Simulation summary

Compound, Space group, Case, Functional, Remark, Result
gaseous SiCpCl3, -, name: trichloro(cyclopentadienyl)silane, G0W0@ωB97X-D3(BJ)//ωB97X-D3(BJ), -, "ionization energy of occupied level 7, counted from the highest, degenerate levels grouped 13.3 eV; ionization energy of occupied level 8, counted from the highest, degenerate levels grouped 13.6 eV; ionization energy of occupied level 9, counted from the highest, degenerate levels grouped 14.3 eV; ionization energy of occupied level 10, counted from the highest, degenerate levels grouped 14.6 eV; ionization energy of occupied level 11, counted from the highest, degenerate levels grouped 15.1 eV; ionization energy of occupied level 12, counted from the highest, degenerate levels grouped 17.3 eV"
low-density a-InGaZnO4 model with ρ = 5.53 g·cm⁻³, -, "O atom (neighbours Ga at 1.83 Å (which has 4 O), Zn at 2.05 Å (4 O), In at 2.31 Å (4 O), In at 2.60 Å (6 O); 3.31 Å from the defect) at an O vacancy holding one H (charge 0; as H on metal; the missing O was bonded to 2 In and 1 Ga; nearest metals In at 1.7 Å, In at 2.1 Å, Ga at 2.9 Å, Zn at 3.0 Å and Ga at 3.1 Å)", LAK on r2SCAN geometries, a learned potential made the glass; it may ionize in a larger cell; this form is never the stable one in HSE06, s contribution to the local spin moment in the PAW sphere 0.006 electrons; atomic p spin population (PAW sphere) 0.043 electrons
non-polar orthorhombic (Pbcn) HfO2 with Ca on 3.12% of the cation sites and Ta on 6.25% of the cation sites, -, "stress-free, one quasi-random Hf29Ta2CaO64 cell", r2SCAN+rVV10, -, effective coordination number around Ta 5.7; mean bond length of tantalum atoms 1.990 Å; effective coordination number around Hf 5.8; mean bond length of hafnium atoms 2.079 Å; effective coordination number around Ca 5.9; mean bond length of calcium atoms 2.256 Å
bare Cu(100) slab, -, "N atom (bonded to N and O, and to Cu of the surface) of intact adsorbed N2O, surface concentration Γ = 0.99 nm⁻²", r2SCAN+rVV10, "at best metastable, as a reacted form is lower", nitrogen–nitrogen bond length 1.26 Å; N–O bond length 1.32 Å; adsorbate–substrate bond distance d(N–Cu) 2.02 Å; Δz above the uppermost heavy atom of the adsorbate-free surface 1.7 Å
orthorhombic RhSi, Pnma, "Y diffusion via vacancies, replacing rhodium, paired with a rhodium vacancy, b the shortest and c the longest axis", optB86b-vdW on r2SCAN geometries, not checked against measurements; an upper bound; activation energies built on it missed their lab check, "diffusion barrier along [010] 2.36 eV; upper bound on the barrier to 3D long-range migration, E_m 2.82 eV"
monoclinic ZrO2, -, "complex of Si substituting for Zr and H at an interstitial site, charge 0, spin 1/2, about C1 symmetry, nucleus: O with 1 Si at 1.64 Å and 2 Zr at 2.16 to 2.17 Å, 1.64 Å from the atom with the most spin", HSE, this charge is never the stable one, ¹⁷O A_iso -14.0 MHz; anisotropic ¹⁷O hyperfine coupling constant b (A∥ = a + 2b) -6.24 MHz; oxygen-17 quadrupole coupling constant (QCC) 2.47 MHz; asymmetry parameter of the electric-field-gradient (EFG) tensor 0.81; spin density integrated over the atom's Voronoi cell 0.033 electrons; atomic s spin population ρ_s (PAW sphere) 0.002 electrons
non-crystalline Ga2O3, -, "O atom (bonded to 3 Ga; 3.28 Å from the defect) at interstitial H (charge -1; as a hydroxyl; nearest metals Ga at 2.5 Å, Ga at 2.6 Å, Ga at 3.1 Å, Ga at 3.1 Å and Ga at 3.2 Å)", r²SCAN, such values missed their lab check; a learned potential made the glass; metals trap two of the electrons; includes a lasting rearrangement of the glass, ¹⁷O quadrupolar coupling constant C_Q 6.24 MHz; EFG tensor asymmetry 0.20
"gas-phase abstraction by NH2 from Al(CH3CH(CH3)O)(CH3)2, giving Al(CH3CH(CH2)O)(CH3)2 + NH3", -, -, PW6B95-D3(BJ)//ωB97X-D3(BJ), -, enthalpy of reaction at 298 K -18.9 kJ mol⁻¹
cubic CoSi2, Fm-3m, "additional atom of silicon, occupying a Co site after displacing its Co atom", r²SCAN, -, relaxation volume V_rel calculated with a supercell of 192 lattice sites 13.1 Å³; shortest defect–Co distance 2.21 Å; Bader charge of the Si defect atom -0.36 e
(110) facet of α-PdCl2, -, "reaction Pd(hfac)2* → Pd vacancy + Pd(hfac)2(g) at a top Pd atom (originally bonded to 4 Cl), 1.55 nm² supercell", rev-vdW-DF2//r2SCAN+rVV10, not checked against measurements; a state may be metastable, etch product desorption energy 1.25 eV
nitrogen substituting for oxygen together with added hydrogen near the amorphous Al2O3/amorphous InGaZnO4 interface, -, "d_int = 0.2 Å (in a-InGaZnO4, from interface #1)", HSE, one site in one model; includes a wider rearrangement of the stack; the passivant doesn't stay bonded at the defect; not checked against measurements, "binding energy of H relative to a free H atom (positive if bound), charge state +3 before and after binding 3.58 eV"
amorphous gallium zinc oxide with an atomic Ga:Zn ratio of 2:1, -, "O atom (neighbours Ga at 1.89 Å (which has 4 O), Ga at 1.95 Å (5 O), Ga at 1.98 Å (5 O); 3.2 Å from the defect) at an O vacancy holding one H (charge 0; as H on metal; the missing O was bonded to 2 Ga and 1 Zn; nearest metals Zn at 1.7 Å, Ga at 1.8 Å, Ga at 2.2 Å, Zn at 3.8 Å and Zn at 3.8 Å)", HSE06 on r2SCAN geometries, a learned potential made the glass; the structure isn't a minimum in HSE06; it may ionize in a larger cell; this form is never the stable one in HSE06, s contribution to the local spin moment in the PAW sphere 0.009 electrons; atomic p spin population (PAW sphere) 0.054 electrons